First-principles data

NaAuIn4 in Cmcm / r²SCAN / magnetic moment: 0.00 μB/atom
Ni4In2N in I41/amd / r²SCAN / magnetic moment: 0.00 μB/atom
BeCu2SiS4 in I-42m / r²SCAN / formation energy from the elements: -0.70 eV atom⁻¹
In4PdRh3 in I4/mmm, (101) surface / r²SCAN (remark: on the RhPdIn2 side of (101), next to Pd and Rh) / dissociative chemisorption energy of H2 with fragments on neighbouring sites at the r²SCAN level: -0.37 eV
Bi4Hg2Pt5Pd2Te2 in R-3m / r²SCAN / magnetic moment: 0.00 μB/atom
AlRe2Mo in Fm-3m, (211) surface / r²SCAN / surface formation energy: 2.96 J m-2
InRbSbTe in P-1 / r2SCAN+rVV10 / formation energy from the elements: -0.64 eV atom⁻¹
GaLa2O2Cl in Cmcm / r2SCAN+rVV10 / atomic volume: 20.3 Å³/atom
FeSi-type osmium monosilicide in P213, (110) surface / r²SCAN / surface formation energy: 2.41 J m-2
IrMg2Si in R3m / optB86b-vdW / atomic volume: 17.0 Å³/atom
InMn2SbO6 in R3 / r2SCAN+U / formation energy from the elements: -1.91 eV atom⁻¹
TiNiN2 in I-42d / r²SCAN / atomic volume: 11.3 Å³/atom